| Compound | System | Theory | Remark | Reaction energy for uptake of the ligand [eV] |
|---|---|---|---|---|
| α-AlF3(11-20) | reaction Al(py)* + pyridine(g) → Al(py)2* (py = pyridine) at a top Al atom (originally bonded to 5 F), 1.39 nm² cell | r2SCAN+rVV10 | not checked against measurements; a state may be metastable | -1.59 |